## amorphous HfO₂ surface with an OH density of 6.7 nm⁻², reaction C6H11O* + H2O → C6H12O + OH* at a full inhibitor layer of 3-hexyne (bound by hexyne + H* → C6H11*; 2.5 per nm²), simulation cell cross-section 1.19 nm²
r²SCAN+rVV10 results
remark: this method missed its lab check on layers' densities and losses; one patch of a glass that a learned potential made
activation barrier (from the adsorbed state): 0.88 eV
transition-state energy (relative to the separated reactants): -0.15 eV
reaction energy (from the separated reactants to the adsorbed products): -0.21 eV
reaction energy (from the separated reactants to the separated products): 0.47 eV
desorption energy of the gaseous product: 0.68 eV

## AlN(0001) with 3/4 ML NH₂ and 1/4 ML NH₃ on the top-layer Al atoms, reaction N-H* + HfCp(OMe)3 → N-Hf(C5H5)(OMe)2* + MeOH (HfCp(OMe)3 = (cyclopentadienyl)trimethoxohafnium), simulation cell cross-section 1.00 nm²
optB88-vdW//r²SCAN+rVV10 results
remark: r2SCAN+rVV10 missed its lab check on barriers; a lower path may exist; the polar slab has an unscreened field
activation barrier (from the adsorbed state): 1.31 eV
transition-state energy (relative to the separated reactants): 0.39 eV